Calculated properties

- Au3CuIn2, (110)-oriented film, around 8 angstroms thick, outermost indium swapped out for aluminum: PBEsol (remark: doubtful) vacuum work function 4.82 eV